Computed values

[PBEsol] Mg4SSe3 in R3m: cell volume per atom = 25.2 Å3/atom
[PET-MAD-S 1.6 (machine-learned potential)] HfNbCN in R3m, No. 160, uniaxial [0001] strain of -1.5%: energy relative to the unstrained structure = 2.689 meV/atom, axial stress under uniaxial loading (tensile positive) = -4.948 GPa
[PBE+D3(BJ)] CdSnZnO3 in P4mm, No. 99: calculated energy gap = 0.26 eV
[B3LYP] InGaAlAs3 in P3m1, No. 156: calculated lowest direct bandgap = 1.307 eV
[MACE-MPA-0 (machine-learned potential)] RuAg2Co3 in P3m1, No. 156: E_f = 0.27 eV per atom
[LDA] NbMoSe2S2 in P-6m2, No. 187: density of states within about 0.4 eV of the Fermi energy = 0.398 states/eV per atom, ΔE relative to the P3m1 ordered structure (40% unlike pairs) = 4.141 meV/atom
[vdW-DF-cx] In4Al2N3P3 in Cm, No. 8, applied [010]–[100] shear of +4.5%: density of states within about 0.4 eV of the Fermi energy = 0.107 states/eV per atom
[PET-OMat-S (machine-learned potential)] Sc5In2N7 in R-3m, No. 166: compression modulus = 182 GPa